Simulation summary

Calculations on a freestanding sheet of alpha-platinum(IV) oxide (P$\bar{3}$m1, #164) (1 monolayer) with HSE06@PBE yield an E$_{vac}$ − E$_{CBM}$ of 4.83 eV.